At the PET-OMat-S+D3(BJ) (machine-learned potential) level, KMgAuSe2 (P2/c) shows a ΔE$_{f}$ of -0.93 eV atom⁻¹. At the PET-OMat-S (machine-learned potential) level, TaW2Mo5 (I4/mmm) shows a cell volume per atom of 16.1 Å³ per atom. At the LDA level, rhombohedral Sn$_{2}$BiSbTe$_{5}$ (R3m) shows a cell volume per atom of 32.2 Å³ per atom. At the LDA level, tetragonal BaCa$_{4}$Zn (P4/mmm) shows a calculated band gap of 0.00 eV. According to r2SCAN+rVV10, rhombohedral NiAu (R$\bar{3}$m) has a cell volume per atom of 14.3 Å³ per atom. According to PET-MAD-S 1.6 (machine-learned potential), rhombohedral In$_{5}$As$_{4}$Sb (R3m) (uniaxially strained by +0.75% along [11$\bar{2}$0]) has a cell volume per atom of 29.7 Å³ per atom. According to r2SCAN+D4, rhombohedral InGa$_{4}$PAs$_{4}$ (R3m) (under an applied pressure of 2 GPa) has a cell volume per atom of 22.5 Å³ per atom. At the r²SCAN level, tetragonal LuSi$_{2}$TaO$_{8}$ (I$\bar{4}$) shows a lowest optical phonon frequency at Γ (imaginary shown as negative) of 145.3 cm⁻¹, an average κ$_{L}$ at room temperature of 11.94 W m-1 K-1, an in-plane (⊥ c) lattice thermal conductivity at room temperature of 13.81 W m-1 K-1, a phonon thermal conductivity along the c-axis at room temperature of 8.203 W m-1 K-1 and an isotropic average of the lattice thermal conductivity tensor at room temperature in the absence of isotopic disorder of 11.96 W m-1 K-1. At the G0W0+BSE level, rhombohedral Sr$_{2}$BiSbO$_{6}$ (R$\bar{3}$) (under an applied pressure of 8 GPa) shows an E$_{b}$ (lowest direct exciton) of 0.546 eV and a real part of the complex refractive index at 589 nm with excitonic effects of 2.222. At the LDA level, rhombohedral BaCN$_{2}$ (barium carbodiimide) (R$\bar{3}$m) shows a calculated band gap of 2.64 eV. According to GGA-PBEsol, cubic ScHfMo$_{4}$ (F$\bar{4}$3m) has an incompressibility of 192 GPa. According to r²SCAN, trigonal La$_{2}$AgIn$_{3}$ (P3m1) (under an applied pressure of 6 GPa) has a density of states N(E) averaged over approximately E$_{F}$ ± 0.2 eV of 0.173 states/eV per atom.